Simulation summary

Calculations on the (0001) face of 4H-SiC with one H on each top Si atom, after adsorbing 12.2 H atoms per nm² (0.98 nm² supercell) with r²SCAN+rVV10 (remark: a rebuilt layer, which a real surface needn't reach; on the hexagonally stacked one of this polytype's two terraces) yield a mean Bader charge before the modification, lifted surface Si bonded to 2 H of the added atoms of 2.87 e.

Calculations on non-polar orthorhombic (Pbcn) HfO2 with N on 1.56% of the anion sites and H on 1.56% of the anion sites (relaxed lattice, Hf32O62NH simulation cell) with r²SCAN+rVV10 yield an effective coordination number of hydrogen of 2.9 and a mean bond length at H sites of 2.200 Å.

Calculations on BeO in the flat-layer P6_3/mmc-type hexagonal structure (planarity imposed), 8.33% of cation sites occupied by Zn (stress-free, Be44Zn4O48 SQS supercell, one configuration) with r²SCAN+rVV10 (remark: not checked against measurements) yield an energy relative to the wurtzite phase of 275.2 meV per formula unit.

Calculations on a H interstitial (H_i) in θ-Al2O3 (net magnetization 1 μB (q = 0), 0 μB (q = -1)) with HISS (remark: one charge is never the lowest (negative U); such values missed their lab check) yield a vertical emission energy for radiative electron capture at charge state 0 of 0.96 eV, a vertical electron photoionization energy of the defect in charge state -1 of 6.30 eV, a photon energy of vertical emission on hole capture at charge -1, if radiative of 1.53 eV and a vertical excitation energy from the VBM to the defect level, initial charge state 0 of 6.87 eV.

With r²SCAN+rVV10, we obtain for the reaction AsH3(g) → AsH2* + H* (dissociative adsorption; AsH2 goes to the Al adatom and H to the N rest atom) at an adatom and the nearest rest atom (bare Al and bare N) on AlN(000-1)-(2×2)-Al_ad, clean surface (1.00 nm² supercell) (remark: not checked against measurements) a ΔE_ads before reaction (negative if bound) of -0.93 eV and an overall reaction energy, from the separated reactants to the product of -3.14 eV.

With harmonic transition-state theory on r²SCAN+rVV10//rev-vdW-DF2, we obtain for I transfer to the surface (SiH2I2* → SiH2I* + I*) on the Si-terminated CoSi2(111) slab with a preadsorbed Cl layer of 9.0 atoms nm⁻² (supercell area of 1.12 nm²) (remark: the same calculation in rev-vdW-DF2 missed its lab check on clean surfaces' barriers; the surface itself rearranges; may include a further rebuilding of the surface; only an estimate, as no saddle converged) a log10(k1/s⁻¹), forward step, T = 200 °C of -17.5, a log10(k1/s⁻¹), forward step, T = 300 °C of -12.1, a log10(k1/s⁻¹), forward step, T = 400 °C of -8.2 and a log10 of the reactive sticking probability at 300 °C, assuming no blocking by the layer of -25.8.

With ωB97X-D3(BJ), we obtain for the gas-phase oxidative addition Rh(hfac)(CO)2 + HI -> RhH(hfac)I(CO)2 (hfac = hexafluoroacetylacetonate) (hfac: hexafluoroacetylacetonate) an iodine–hydrogen distance across the broken bond in the product of 2.89 Å, a MBO of the broken I–H bond in the product of 0.03, a d(Rh–I) of the new bond in the product of 2.59 Å, a Mayer bond index for the Rh-I bond formed in the product of 0.93, a d(Rh–H) of the new bond in the product of 1.52 Å and a Mayer bond index for the Rh-H bond formed in the product of 0.89.

With rev-vdW-DF2 on r²SCAN+rVV10 geometries, we obtain for one Ar atom in a-InGaZnO4 (remark: not checked against measurements; a learned potential made the glass) an insertion energy at the most favorable site (from the gas phase, negative when bound, median across 5 cells) of 1.51 eV.

Calculations on the reaction S-S + CH3OH → S-OCH3 + H-S of one molecule with one S-S bond in amorphous GeS2 (at one 2.06 Å bond picked as typical, with the attacked S bonded to 1 S and 1 Ge, and the leaving S to 2 S at an angle of 107° to the bond) with transition-state theory on r²SCAN+rVV10 (remark: not checked against measurements; a learned potential made the glass; no tunnelling or back reaction) yield a lg A at 900 °C (prefactor A in s⁻¹, incl. ZPVE contribution) of 12.2.

Calculations on the step HCOOH* → CHOH* + O* on DMBD-precovered Ru(10-15) (1.2 DMBD/nm²) (1.69 nm² cell, dmbd: 2,3-dimethylbutadiene) with rev-vdW-DF2 (remark: this method missed its lab check on clean surfaces' barriers; an adsorbed state may be short-lived) yield a transition-state energy relative to the adsorbed reactant of 0.75 eV.

With DD-PBE0 on HSE06 geometries, we obtain for the Be–Mg complex (BeC–MgC) in cubic C in Fd-3m (charge -1, spin 1/2, about Cs symmetry, nucleus: Be with 6 C at 1.62 to 1.92 Å and 1 Mg at 1.91 Å, part of the defect, 3.43 Å from the atom with the most spin) an isotropic part of the beryllium-9 hyperfine coupling tensor of 0.61 MHz, a ⁹Be dipolar HFC constant A_dip (A∥ = A_iso + 2A_dip) of -0.16 MHz, an e²qQ/h (⁹Be) of 2.16 MHz and a net spin within the atom's Voronoi cell of 0.002 electrons.

With RPBE, we obtain for Ti diffusion in bulk Rh (remark: the same calculation in r2SCAN missed its lab check) an energy of substitutional Ti above the most favourable Ti configuration there of 0.00 eV and a ΔE(Ti_Rh–V_Rh) vs. the lowest-energy Ti configuration there of 1.62 eV.